{"formula": "(0001) face of alpha-quartz SiO2 bearing 9.7 geminal silanols per square nanometer", "case": "etch step (*O)2SiF2 + CF2(g) → (*O)SiF2-CF2-*O (CF2 inserting into the Si-O back bond), 1.44 nm² cell", "xc": "r2SCAN+rVV10", "remark": "charges from the smooth valence density", "transition-state Bader charge summed over all atoms of the incoming gas [e]": -0.18, "sum of the Bader charges of the atoms from the gas phase (products adsorbed) [e]": -0.13}